First-principles data

Task: estimate the transition-state theory on optB88-vdW//r²SCAN+rVV10 result for the reaction RuCpEt(CO)2 → Ru(C5H5)Et(CO)* + CO* (RuCpEt(CO)2 = dicarbonyl(cyclopentadienyl)(ethyl)ruthenium) at a full inhibitor layer of butanethiol (bound by BuSH → C4H9S* + ½ H2; 5.7 per nm²) on clean Ru(0001) (1.57 nm² cell, gas at 10 Pa) (remark: not checked against measurements; a structure isn't fully relaxed; a surface atom is drawn up, over an unknown barrier; from a constrained structure, not a true saddle; the inhibitors move aside, over an unknown barrier; with estimated vibrations).
Answer: log10(k/s⁻¹) from the adsorbed state at 250 °C -38.4